Compound; Space group; Functional; Remark; Magnetic moment [Bohr magnetons per atom]
CuReO4 (copper(I) perrhenate); Cmcm; r²SCAN; -; 0.00
Ni2 Sc3 Zr3; Cm; r²SCAN; the magnetic order is undecided; 0.05
C40 Si39 Ti1; Pm; r²SCAN; -; 0.00
Fe3 Ni4; I4/mmm; r²SCAN; -; 1.62
K2 Mn1 Pt9 Si5; C2; GGA-PBEsol; -; 0.00
Al6 Ni1 Pt3; P3m1; r²SCAN; -; 0.00
Li1 N18 Zn8 Zr9; P3m1; r²SCAN; -; 0.00
Ba1 La1 O6 Ta1 Zn1; P21; HSE06; -; 0.00